* the reaction Rh(acac)(cod)* → Rh(CH3C(O)CHC(CH2)O)(cod)* + H* on Rh(111) precovered with 2.5 CH3 per nm², 1.57 nm² cell, acac: acetylacetonate, cod: 1,5-cyclooctadiene: optB88-vdW//rev-vdW-DF2 (remark: the same calculation in rev-vdW-DF2 missed its lab check on clean surfaces' barriers; the search may have missed a lower arrangement of the layer; any barrier to entering the layer is left out) energy of the transition state relative to the gas-phase reactant -2.53 eV
* elementary step SiHBr3* + * → SiBr3* + H* on Mo(110): RPBE//rev-vdW-DF2 (remark: it probably has a faster way to split; the saddle is mainly another motion than the bond's breaking; further bonds break past the saddle; the top lies below the separated reactants or products) energy of the transition state relative to the gas-phase reactant 0.15 eV
* reaction Ru(EtCp)2* → Ru(cyclo[C(CHCH3)CHCHCHCH])(EtCp)* + H* on Ru(0001) precovered with 3.8 NH per nm², 1.59 nm² of surface per periodic cell: r²SCAN+rVV10//rev-vdW-DF2 (remark: the same calculation in rev-vdW-DF2 missed its lab check on clean surfaces' barriers; any barrier to entering the layer is left out) energy of the transition state relative to the gas-phase reactant -0.71 eV
* elementary step SiH(CH3)3* + * → Si(CH3)3* + H* on Ir(111): RPBE//rev-vdW-DF2 (remark: the path may rise further; it probably has a faster way to split; only an estimate, as no saddle converged) energy of the transition state relative to the gas-phase reactant 0.45 eV